2H-WSe2 in No. 194, H(i)–H(i) center, 2H polytype, at the measured lattice, charge 0, Ci but nearly C2h symmetry
functional: RPBE
bond length r(H–H) in the defect center: 0.754 Å